Computed values

DFT (PBE) predicts that In3BAs4 (Pm) (+4.5% uniaxial strain along [010], other dimensions held) has an energy relative to the unstrained cell of 12.38 meV/atom and a uniaxial stress, positive in tension of 3.417 GPa.
rigid-ion Morse (force field) predicts that MgZn4O5 (Cm) (-1.2% biaxial strain in the (100) plane) has an energy relative to the unstrained cell of 1.811 meV/atom and a mean in-plane stress, positive in tension of -2.054 GPa.
Vashishta (force field) predicts that wurtzite InP (P63mc) (+1.2% uniaxial strain along [0001]) has an energy relative to the unstrained cell of 1.205 meV/atom and a uniaxial stress, positive in tension of 1.279 GPa.
PET-MAD-S 1.6 (machine-learned potential) gives VW2MoSi8 (P2/m) ((010)-plane biaxial strain: +2%, cell clamped out of plane) an energy relative to the unstrained cell of 16.15 meV/atom and a mean in-plane stress, positive in tension of 9.408 GPa.
PET-MAD-S 1.6 (machine-learned potential) gives TaNbMoP3 (P3m1) (biaxially strained by -1% in the (0001) plane) an energy relative to the unstrained cell of 2.777 meV/atom and a mean in-plane stress, positive in tension of -2.942 GPa.
DFT (PBEsol) gives hexagonal CdTe (-1.5% uniaxial strain parallel to [0001]) an energy relative to the unstrained cell of 1.329 meV/atom and a uniaxial stress, positive in tension of -0.827 GPa.
MACE-MPA-0 (machine-learned potential) predicts that CdHg2Te3 (C2) (+1.5% uniaxial strain parallel to [100]) has an energy relative to the unstrained cell of 0.618 meV/atom and a uniaxial stress, positive in tension of 0.401 GPa.
DFT (PBEsol) predicts that rock-salt ZnO (Fm-3m) (+1% biaxial strain in the (001) plane, other dimensions held) has an energy relative to the unstrained cell of 2.154 meV/atom and a mean in-plane stress, positive in tension of 3.814 GPa.
PET-OMat-S (machine-learned potential) gives ZrSi (P6_3/mmc) ((0001)-plane biaxial strain: +1.6%, cell clamped out of plane) an energy relative to the unstrained cell of 6.976 meV/atom and a mean in-plane stress, positive in tension of 3.276 GPa.
MACE-MPA-0 (machine-learned potential) gives Pb2ZrSnO6 (I4mm) (+1% biaxial strain in the (001) plane, other dimensions held) an energy relative to the unstrained cell of 2.670 meV/atom and a mean in-plane stress, positive in tension of 2.843 GPa.
SevenNet-l3i5 (machine-learned potential) gives PbCd3Se2Te2 (Pm) (-2.4% biaxial strain in the (010) plane) an energy relative to the unstrained cell of 5.672 meV/atom and a mean in-plane stress, positive in tension of -0.999 GPa.
PBE+D3(BJ) predicts that WMoS2Se2 (P-6m2) (biaxially strained by -1.5% in the (0001) plane) has an energy relative to the unstrained cell of 7.206 meV/atom and a mean in-plane stress, positive in tension of -4.127 GPa.